formula	method	calculated minimum direct energy gap [eV]
Ruddlesden-Popper Ba2SnO4	evGW@r2SCAN	5.505